Simulation summary

| Compound | Space group | System | Method | Remark | γ_surf [J/m²] |
|---|---|---|---|---|---|
| Ir2NTa4 | Fd-3m | (110)-oriented surface | r²SCAN | - | 2.67 |
| PdRe3Ta4 | P4/mmm | (100)-oriented surface | r²SCAN | - | 2.77 |
| ordered Rb3.5Li0.5Hf11Te24 | P1 | (001)-oriented surface | r2SCAN+rVV10 | - | 0.31 |
| Ga2O12PbSr3Ta2 | R-3 | (01-12)-oriented surface | r²SCAN | - | 1.30 |
| double perovskite Ca2CoO6Ta | - | (11-3)-oriented surface, no spin | r²SCAN | - | 1.60 |
| CrN18O6Zr15 | R3 | (40-41)-oriented surface, no spin | r²SCAN | - | 1.30 |
| AlBa3Bi3 | Cmce | (100)-oriented surface | r2SCAN+rVV10 | - | 0.40 |
| Hf2Sc2Si3Zr | Cmcm | (011)-oriented surface | r²SCAN | - | 1.76 |
| Nb5N6 | P63/mcm | (20-23) surface | r²SCAN | - | 2.20 |
| La2O4Zn | I4/mmm | (103)-oriented surface | r²SCAN | may be polar | 1.19 |
| Au3CuTi4 | Pmm2 | (120)-oriented surface | r²SCAN | - | 1.76 |
| rocksaline MgN2W | - | (10-13)-oriented surface | r²SCAN | - | 2.90 |
| NaS3Th2 | R-3m | (0001)-oriented surface | r²SCAN | - | 0.57 |
| WGe2 | C2/m | (20-1) surface | r²SCAN | - | 1.04 |
| FeGa | R-3m | (11-20)-oriented surface | r²SCAN | - | 1.38 |
| CoNaNi2O6 | I41/amd | (110)-oriented surface, no spin | r2SCAN+U+rVV10 | - | 1.40 |
| InLu2Si2 | P4/mbm | (211)-oriented surface | r²SCAN | - | 1.03 |
| NaReN2 | P63/mmc | (10-14) surface | r2SCAN+rVV10 | - | 2.18 |
| CuH2O8S2 | P21/c | (11-1)-oriented surface | r2SCAN+U+rVV10 | - | 0.34 |
| In3Te2 | P-3m1 | (0001)-oriented surface | r2SCAN+rVV10 | - | 0.14 |
| In8Mg8Ni7Rh8Ru | I-4m2 | (100)-oriented surface, no spin | r²SCAN | - | 1.50 |
| Er2RhSi3 | P63/mmc | (10-11)-oriented surface | r2SCAN+rVV10 | - | 1.61 |
| WO3 | P21/c | (102) surface | r2SCAN+U+rVV10 | - | 0.75 |
| Hf2S4Tl | P21/m | (001)-oriented surface, another cut | r²SCAN | - | 0.22 |